With GGA-PBE, we obtain for La₂TiScO₆ in #123 a formation energy from the elements of -3.26 eV per atom.
With GGA-PBE, we obtain for Ca2TiMoO6 in P4/mmm (remark: doubtful: it includes the strain energy of another functional's geometry) a formation energy from the elements of -2.72 eV per atom.